Calculated properties

At the PBEsol level, the AgAu$_2$RhSc$_4$ (11$\bar{2}$0) surface (space group R$\bar{3}$m) (7.1 Å thick film) shows an average DOS within approximately ±0.2 eV of the Fermi level of 0.743 states/eV per atom.

At the r2SCAN level, the (10-11) surface of Ta7Ir6 (space group R-3m) (4.5 Å film) shows a mean nearest-neighbour (NN) spacing of 2.576 Å, a distance between the top and bottom atomic planes of the slab of 3.674 Å and a min. internuclear distance of 2.530 Å.

At the LDA level, the PbLiCsSe$_2$ (001) surface (space group C2/m) (9.8 Å thick film) shows a conduction band minimum below the vacuum level of 2.38 eV.

According to r2SCAN, Na substituting for In in zinc-blende InP (space group F-43m) (1 in 16) has a ΔE$_{sub}$ of 2.50 eV.

At the r2SCAN level, Na$_\text{Ba}$ in trigonal BaSi$_2$ (space group P$\bar{3}$m1) (5.56% Na doping) shows an average DOS within approximately ±0.4 eV of the Fermi level of 0.286 states/eV per atom.

According to WC, Nb2CoAl3 (space group P63/mmc) (remark: doubtful: it includes the strain energy of another functional's geometry) has a ΔE$_f$ of -0.45 eV/atom.

According to WC, alpha-Pt$_2$Si (remark: doubtful) has an average DOS within approximately ±0.4 eV of the Fermi level of 0.276 states/eV per atom.

According to r2SCAN, the (110) surface of Pd4SiP (space group I41/amd) (6.0 Å film) has a surface energy per unit area of 1.05 J m-2.

According to r2SCAN, Cu substituting for Mn in a sheet of Ca2MnI6 (1 in 4) has a vacuum work function of 6.17 eV.

According to HSE06, Ba2InTe4 (space group P21/m) (remark: doubtful: it includes the strain energy of another functional's geometry) has a ΔE$_f$ of -1.32 eV/atom.

According to optB88-vdW, Mn$_2$Y$_3$Ge$_7$ (space group Cmmm) (remark: doubtful: it includes the strain energy of another functional's geometry) has a ΔE$_f$ of -0.52 eV/atom.

According to r2SCAN, Sn$_\text{Al}$ in AlIn$_6$N$_7$ (space group R3m) (1/4 substitution) has a calculated occupied-unoccupied gap of 0.000 eV.

At the HSE12s level, W substituting for Cu in Cu3Sn (space group P63/mmc) (1 in 18) shows an average DOS within approximately ±0.4 eV of the Fermi level of 0.275 states/eV per atom.

At the r2SCAN level, Cu substituting for Ge in ZrGeO4 (space group I41/a) (1 in 4) shows a total spin magnetic moment of the cell of 1 μB and a largest local spin magnetic moment μ$_{spin}$ of 0.423 μB.

At the PBEsol level, N substituting for O (site 5 of 6) in Sr4Hf3TiO12 (space group P-1) (1 in 24) shows a ΔE$_{sub}$ of 5.60 eV.

At the PBEsol level, the MoW$_5$ (101) surface (space group P4/mmm) (12.0 Å thick film) shows a surface energy per unit area of 4.01 J m-2.